DFT results

When the (100) facet of Gd₃Ga₅O₁₂ (space group Ia-3d) is calculated with r²SCAN (remark: may be polar), the surface energy is 1.91 J/m2.

We ran r2SCAN+rVV10 on the (010) facet of AgZnGaTe₃ (space group Cm) and found that its semilocal electron affinity is 4.34 eV and its semilocal ionisation energy is 4.85 eV.